Simulation summary

According to HSE06-D3(BJ)//r2SCAN+rVV10, the etch step (*O)2SiF2 + CH3F(g) → (*O)SiF3 + *OCH3 (CH3F breaking the Si-O back bond; once the site has reacted with 1 HF) on (101) face of low cristobalite (SiO2) bearing 4.9 F atoms per nm² (periodic slab with a lateral area of 1.63 nm²) (remark: not checked against measurements) has a reactant adsorption energy (negative if bound) of -0.23 eV, a relative energy of the product (separated reactants = 0) of -0.23 eV and an E(product) − E(separated reactants) at the best site found of -0.34 eV.
According to RPBE//r2SCAN+rVV10, the etch step (*Si)2(*SiH)GeF + HF(g) → (*Si)2GeF2 + *SiH2 (HF breaking the Ge-Si dimer bond; Ge in place of the reacting Si atom) on Si(100)-(2×1) slab fully H-capped at the dimers, one H per dimer atom (lateral cell area of 1.18 nm²) (remark: not checked against measurements) has an adsorption energy before reaction (negative if bound) of -0.17 eV and an energy of reaction, separated reactants to product of -0.18 eV.